{"compound": "Ga2FeCl8", "space_group": "#15", "method": "r²SCAN+U+rVV10", "formation energy per atom [eV/atom]": -1.28}
{"compound": "RhNi4Mo", "space_group": "#12", "method": "r2SCAN meta-GGA", "ρ × λ (worst axis) [×10⁻¹⁶ Ω m²]": 11.4, "transport spin polarization [%]": 6}
{"compound": "CrNi14Si", "space_group": "P4/mmm", "method": "r2SCAN meta-GGA", "intraband plasma frequency [eV]": 3.60, "square root of the mean-square Fermi velocity [×10⁵ m/s]": 2.14, "electrical resistivity times electron MFP [×10⁻¹⁶ Ω m²]": 11.0, "lowest free-carrier plasma energy [eV]": 3.00, "maximum plasma energy ħω_p [eV]": 3.86, "resistivity × MFP along the best axis [×10⁻¹⁶ Ω m²]": 9.90}
{"compound": "Al2Zn5Ti4", "space_group": "#10", "method": "r2SCAN meta-GGA", "Zn–Al nearest-neighbor distance [Å]": 2.53, "nearest-neighbour spacing d(Zn–Zn) [Å]": 2.57, "nearest-neighbour spacing d(Ti–Ti) [Å]": 2.72}
{"compound": "RuNi3Y2Si4", "space_group": "#115", "method": "r2SCAN meta-GGA", "real relative permittivity (n² − k²) at 633 nm": -1.8, "dielectric loss factor ε″ at 633 nm wavelength": 15}
{"compound": "K5GaI6", "space_group": "C2/m", "method": "r²SCAN+rVV10", "formation energy per atom [eV/atom]": -1.45}
{"compound": "Mg3Ag2Ga2", "space_group": "Immm", "method": "r2SCAN meta-GGA", "reflectance dip wavelength [nm]": 740, "reflectance at the dip [%]": 71}
{"compound": "CsCdScO3", "space_group": "Cmcm", "method": "r2SCAN meta-GGA", "formation energy per atom [eV/atom]": -2.35}
{"compound": "In2AgBa", "space_group": "#166", "method": "r2SCAN meta-GGA", "density of states at the Fermi level [per eV per atom]": 0.62}
{"compound": "Ni3YP2", "space_group": "#12", "method": "r2SCAN meta-GGA", "ħω_p (intraband, unscreened) [eV]": 3.24, "lowest principal unscreened plasma frequency [eV]": 2.81, "ħω of the lowest plasmon [eV]": 18.66, "solar absorptance of an opaque sample [%]": 46, "daylight transmission at 10 nm thickness [%]": 34, "hyperbolic window width [eV]": 0.00}
{"compound": "ZrAg2SrCl8", "space_group": "#2", "method": "HSE06 hybrid DFT", "computed band gap [eV]": 3.33}
{"compound": "BaAu2BiP", "space_group": "P21/m", "method": "r²SCAN+rVV10", "Ba 5d projected DOS at the Fermi level (states/eV per Ba atom)": 0.10, "Au 5d projected DOS at the Fermi level (states/eV per Au atom)": 0.061, "Bi 6s projected DOS at the Fermi level (states/eV per Bi atom)": 0.030, "Bi 6p projected DOS at the Fermi level (states/eV per Bi atom)": 0.37, "P 3p projected DOS at the Fermi level (states/eV per P atom)": 0.15}